Within r²SCAN+rVV10, cerium-doped ZrO2 in the polar Pca2_1 phase, Ce on 9.38% of cation sites (zero stress, one Zr29Ce3O64 SQS supercell, best unconstrained minimum-energy path found for switching 32 f.u.) is found to have a volume per cation site at the transition state of 34.62 Å³ and a calculated E_gap (at the transition state) of 2.46 eV.
Si on the As site (SiAs) in zinc-blende InAs (No. 216) (Δμi = 0 for all elements, relative to the elemental phases) was studied in rev-vdW-DF2 with HSE06 band edges (remark: not checked against measurements), where its ΔHf (EF = E_VBM + Eg/2) equals 1.60 eV and its most stable charge state with the Fermi level at midgap equals -1 e.
Within GGA-PBEsol, a single Mo adatom on Ru(0001) under 3% of biaxial tension (remark: not checked against measurements) is found to have a lowest hopping diffusion barrier of 0.536 eV.
Within r²SCAN+rVV10//rev-vdW-DF2, CH3CH(CH3)OH adsorbed on the Al-terminated Al3Ti(110) surface (remark: the same calculation in rev-vdW-DF2 missed its lab check) is found to have an adsorption energy (negative values indicate binding) of -0.92 eV and a formation energy referenced to gas-phase CH4, H2O and H2 of 1.45 eV.
Within harmonic transition-state theory on optB88-vdW//rev-vdW-DF2, *MoI4 + *SiH3 → *MoI3 + *SiH3I on Si-terminated tetragonal-phase MoSi2(112) (remark: the same calculation in rev-vdW-DF2 missed its lab check on barriers; a lower path, on which other bonds change too, may exist; no saddle, as the path falls straight to the products; further bonds break past the saddle) is found to have a 200 °C forward rate constant per site at unit coverages, log10(k/s⁻¹) of 6.3, a 300 °C forward rate constant per site at unit coverages, log10(k/s⁻¹) of 7.1, a 400 °C forward rate constant per site at unit coverages, log10(k/s⁻¹) of 7.6 and a log₁₀(k_−1/s⁻¹), reverse step, per site with θ = 1 for each reacting adsorbate, T = 300 °C of 2.5.
Within optB86b-vdW, a 4-layer stack of H-MoTe2 in AbA BaB AbA BaB stacking (stacking notation starts at the bottom, capitals mark anions) (remark: not checked against measurements) is found to have an energy of the valence band top measured from the vacuum level above of -4.950 eV and an E_CBM w.r.t. the vacuum above the top surface of -4.132 eV.
the gas-phase reaction SiCl3(NiPr2) → SiCl3 + NiPr2 was studied in PBE0-D3(BJ) (remark: not checked against measurements), where its bond dissociation enthalpy (BDE) at 298 K equals 378.8 kJ mol⁻¹ and its entropy of reaction at 298 K and 1 bar equals 205 J/(mol K).
Within ωB97M-V//ωB97X-D3(BJ), the gas-phase dissociation GaH2F⁻ → GaHF + H⁻ (remark: not checked against measurements) is found to have a fragmentation energy at 0 K of 3.01 eV.
Within HSE06 on r²SCAN+rVV10 geometries, wurtzite AlN with Zn on 33.3% of the cation sites and V on 16.7% of the cation sites (stress-free, one quasi-random Al24Zn16V8N48 cell, uniform polarization reversal through the layered hexagonal structure) (remark: not checked against measurements) is found to have a ferroelectric switching barrier of 191.3 meV per formula unit.
CH3CH2CH/Rh(211) was studied in rev-vdW-DF2, where its q_ads (Bader) equals -0.15 e, its work function shift on adsorption at 1 adsorbate per 1.07 nm² equals -0.30 eV and its highest unscaled harmonic adsorbate frequency ω_max equals 3006 1/cm.
the removal of one chlorine atom from an isolated CuHCl molecule to leave CuH was studied in ωB97M-V//ωB97X-D3(BJ) (remark: not checked against measurements; the double hybrid and the other functionals disagree), where its BDE(0 K) equals 2.50 eV.
Within HSE06 hybrid DFT, F on O's site next to interstitial F in InGaZnO4 (P2/m) (Ga and Zn ordered in rows, charge +2, spin 1, on the O site with 2 Ga and 2 Zn at a mean 1.99 Å, about C1 symmetry, nucleus: F with 1 Ga at 1.84 Å, part of the defect, 5.86 Å from the atom with the most spin) (remark: the defect's images may have set the spin's place; in a test radical the isotropic part was over 25% off the all-electron value) is found to have a principal fluorine-19 hyperfine coupling closest to zero of -0.28 MHz, an intermediate-magnitude principal value of the ¹⁹F hyperfine tensor of 0.47 MHz, a ¹⁹F hyperfine A-tensor eigenvalue with the largest absolute value of -1.95 MHz and an AFC^core(¹⁹F) of -0.57 MHz.